Calculated properties

1. Hf2Zr2S7Se (Cm): PBEsol enthalpy of formation -1.56 eV atom⁻¹
2. CoRh (R-3m): MACE-MPA-0 (machine-learned potential) cell volume per atom 13.0 Å³ per atom
3. fluorite-type CoSi2 (Fm-3m), under biaxial strain of +1.6% in the (001) plane: vdW-DF2 min. optical phonon freq. at Γ (imag. as negative) 268.0 cm⁻¹
4. Mn2AuAl (P4/mmm): PBE cell volume per atom 15.1 Å³ per atom
5. Mg2ZnO3 (P-3m1), +2% biaxial strain in the (0001) plane: PBE+D3(BJ) energy relative to the unstrained structure 8.275 meV per atom, average in-plane normal stress (+ tensile, − compressive) 6.845 GPa
6. Fe9CoPd2 (P4/mmm), -0.75% biaxial strain in the (001) plane: PET-OMat-S (machine-learned potential) energy relative to the unstrained structure 0.385 meV per atom, average in-plane normal stress (+ tensile, − compressive) -0.627 GPa
7. ZrPtS4 (P2/m), -1.5% biaxial strain in the (100) plane: PBE+rVV10L electron effective mass m* 0.46 m0
8. CoCu (P63/mmc), under biaxial strain of +0.5% in the (0001) plane: revTPSS magnetic moment per atom 0.80 μ_B/atom